{"compound": "Ga2AlAsTe3", "space_group": "Cm", "system": "(010) surface, 4.1 Å film", "method": "hybrid DFT (HSE06)", "calculated band gap [eV]": 2.59}
{"compound": "NbNiAs", "system": "(100) film, about 9 Å thick, with P for the outermost As", "method": "hybrid DFT (HSE06)", "calculated band gap [eV]": 0.00}
{"compound": "Pt3AuB4", "space_group": "C222", "method": "DFT (PBEsol)", "calculated band gap [eV]": 0.00}
{"compound": "Ca₄YIn₅", "space_group": "P4/mmm", "system": "(110) face, 8.0 Å film", "method": "DFT (PBEsol)", "calculated band gap [eV]": 0.00}
{"compound": "Ti₄CoBi₂", "space_group": "I4/mcm", "system": "(101) face, 6.5 Å film", "method": "DFT (r2SCAN)", "calculated band gap [eV]": 0.00}
{"compound": "BaPt₂As", "space_group": "I4̄2d", "method": "DFT (PBEsol)", "calculated band gap [eV]": 0.00}
{"compound": "Zr6Ti12O", "space_group": "R-3m", "system": "(11-20) surface, 9.0 Å film", "method": "HISS", "calculated band gap [eV]": 0.00}
{"compound": "NbSe₂H", "space_group": "R3m", "method": "HSE06+D3", "calculated band gap [eV]": 2.02}